Calculated properties

compound, system, functional, remark, charge state stable throughout the band gap of amorphous InGaZnO4 [e]
V_O–2F complex near the interface of a-SiO2 on a-InGaZnO4, 0.7 Å into the a-InGaZnO4 from interface 2, HSE06, one site in one model; shallow levels aren't counted, 0.00
V_O defect in the interface region of a-Al2O3 on a-InGaZnO4, 1.5 Å into the a-InGaZnO4 from interface 1, HSE06, one site in one model; shallow levels aren't counted; a nearby site is lower; a lower state of another sort isn't counted; a lower structure may be missing, 2